Computed values

MgCuIn (space group F$\bar{4}$3m) by DFT (LDA) (remark: without LO-TO splitting) => highest zone-center phonon 231 cm⁻¹
Ba$_{2}$TlInBr$_{5}$Cl (space group P1) by DFT-r2SCAN (remark: without LO-TO splitting) => highest zone-center phonon 181 cm⁻¹
ScGa$_{2}$AlSb$_{4}$ (space group C2/m) by DFT-HSE06 => density of states within about 0.2 eV of the Fermi level 0.351 states/eV per atom
Ti3WAl2 (space group P4/mmm) by DFT-PBEsol => bulk modulus 140 GPa
Ta$_{3}$Nb$_{3}$Mo$_{2}$WMn$_{3}$ (space group Imm2) by DFT-HSE06 => computed band gap 0.0 eV
Sn$_{2}$MnTe$_{4}$ (space group C2/m) by rVV10 => magnetic moment 0.5 μB per atom
CdHfN$_{2}$ (space group R$\bar{3}$m), biaxial ε$_{∥}$ = -0.8%, (0001) plane by DFT-PBEsol (remark: doubtful: two programs disagree under PBEsol) => birefringence (extraordinary less ordinary index) -0.199
KCaBiI6 (space group P312), -0.8% biaxial strain in the (0001) plane by DFT-HSE06 => computed band gap 3.7 eV